Calculated properties

DFT-PBEsol run on tetragonal ordered SrZr0.5Ti0.5O3 (P4/mmm) (remark: without LO-TO splitting) finished: highest phonon wavenumber at q = 0 (without LO–TO splitting) = 817 cm⁻¹
DFT-r2SCAN run on hexagonal Ba2H3NO6 (P-62m) finished: calculated energy gap = 3.24 eV